Simulation summary

compound & symmetry & case & method & remark & result \\
\hline
gas-phase reaction Si(OMe)3(O2CH) → Si(OMe)3 + O2CH & - & - & PBE0-D3(BJ) & - & shortest Si-O distance to the leaving ligand in the reactant 1.679 Å; longest Si-O distance to the leaving ligand in the reactant 2.972 Å; total Wiberg-Mayer bond order to the leaving ligand 0.67; relaxed force constant of the bond that breaks 364 N/m; Bader charge on the leaving ligand in the reactant -0.84 e; electronic dissociation energy to unrelaxed fragments 542 kJ/mol \\
amorphous In-Zn oxide (In:Zn = 1:1) & - & O atom (bonded to 1 In and 3 Zn at 1.87 to 2.27 Å), defect-free, quenched sample 3 & r²SCAN & such values missed their lab check; a learned potential made the glass & quadrupole coupling C_Q of ¹⁷O 3.11 MHz; field-gradient asymmetry η 0.62 \\
amorphous InGaZnO4 & - & O atom (bonded to 1 In, 1 Ga and 2 Zn; 3.05 Å from the defect) at an O vacancy (charge +2; the missing O was bonded to 2 Ga and 1 Zn; nearest metals Ga at 2.3 Å, Zn at 2.6 Å, Ga at 3.0 Å, Ga at 3.4 Å and Zn at 3.4 Å) & r²SCAN & such values missed their lab check; a learned potential made the glass & quadrupole coupling C_Q of ¹⁷O -1.24 MHz; field-gradient asymmetry η 0.78 \\
Al + Ru system (two neutral atoms in free space) & - & lowest electronic state found, head-on collision, vs. center-of-mass energy & scalar-relativistic ωB97M-V & not checked against measurements & distance of closest approach (at 1000 eV) 0.515 Å; distance of closest approach (at 3000 eV) 0.3449 Å \\
gas-phase reaction SiH₃⁻ → SiH₂ + H⁻ & - & - & ωB97M-V//ωB97X-D3(BJ) & not checked against measurements & dissociation energy at 0 K 3.50 eV \\
bare Cu(111) versus AlN(0001), with NH2 on three in four of the top Al atoms and NH3 on the rest & - & initial uptake of HfCl4 after the inhibitor pyridine (100 Pa; a full layer wherever it stays), precursor at 10 Pa & transition-state theory on optB88-vdW//r2SCAN+rVV10 (no better than guessing on published processes) & r2SCAN+rVV10 missed its lab check on sticking probabilities; first steps on ideal surfaces, not a film's selectivity; the limits are for a further step that takes 1 s or no time; this approach missed its lab check on selectivity; uptake on Cu(111) is rough & lower limit of log10 of the uptake rate on Cu(111) over that on AlN (150 °C) -8.0; lower limit of log10 of the uptake rate on Cu(111) over that on AlN (250 °C) -9.3; lower limit of log10 of the uptake rate on Cu(111) over that on AlN (350 °C) -9.6; upper limit of log10 of the uptake rate on Cu(111) over that on AlN (150 °C) 0.0; upper limit of log10 of the uptake rate on Cu(111) over that on AlN (250 °C) 0.3; upper limit of log10 of the uptake rate on Cu(111) over that on AlN (350 °C) 0.9 \\
β-Si3N4 & P63/m & Al on Si's site next to interstitial H, charge -1, spin 1/2, about Cs symmetry, nucleus: Si with 4 N at 1.73 to 1.74 Å, 2.71 Å from the atom with the most spin & r2SCAN on HSE06 geometries & this charge is never the stable one; the isotropic part lacks core polarization & isotropic ²⁹Si hyperfine coupling a -2.30 MHz; axial ²⁹Si hyperfine coupling b (A∥ = a + 2b) -0.46 MHz \\
baddeleyite-type hafnium dioxide & - & complex formed by a substitutional Sn impurity at the Hf site and a missing O atom, charge +1, spin 1/2, on the O site with 3 Hf at a mean 2.08 Å, about C1 symmetry, nucleus: O with 2 Hf at 2.01 to 2.07 Å and 1 Sn at 2.17 Å, 2.17 Å from the atom with the most spin & r2SCAN on HSE06 geometries & this charge is never the stable one; in a test radical the isotropic part was over 25% off the all-electron value & isotropic ¹⁷O hyperfine coupling a -61.0 MHz; axial ¹⁷O hyperfine coupling b (A∥ = a + 2b) -18.0 MHz \\
an O vacancy near the interface of amorphous Al2O3 on amorphous InGaZnO4 & - & 2.4 Å into the amorphous InGaZnO4 from interface 1, total charge +1, reaction: H in the O vacancy → the vacancy + H on a nearby anion & HISS & one path at one site in one model; the reactants have a lower arrangement; the products have a lower arrangement; not checked against measurements & reaction energy (final less initial state) 0.15 eV \\
Sb + Ta system (two neutral atoms in free space) & - & stationary Ta atom bombarded by Sb at the stated lab energy, classical treatment, repulsive wall only, lowest state found & scalar-relativistic r2SCAN & not checked against measurements & nuclear stopping cross section (at 167 eV) 454 eV Å²; nuclear stopping cross section (at 502 eV) 876 eV Å²; nuclear stopping cross section (at 1673 eV) 1660 eV Å²; nuclear stopping cross section (at 5019 eV) 2810 eV Å² \\
unsupported w-GaN(112̄0) film (P6_3mc, 10 cation layers) & - & adsorbate density 4 H₂O/29 Å² on each face & one-shot HSE06 on r2SCAN+rVV10 orbitals and geometries & not checked against measurements; some molecules are loosely bound and turn easily; sensitive to the arrangement of H; the k-mesh can miss a band edge & ionisation energy (mean of both faces) 6.12 eV; electron affinity (mean of both faces) 2.56 eV; theoretical band gap (counting any surface states) 3.55 eV \\
adsorbed CH₃NH₂ on β-phase Mo₂N(001) with a mixed Mo–N termination & - & - & rev-vdW-DF2 & - & shortest bond from adsorbate N to surface Mo 2.26 Å; C-H bond length within the adsorbate 1.10 Å; C-N bond length within the adsorbate 1.48 Å; N-H bond length within the adsorbate 1.03 Å \\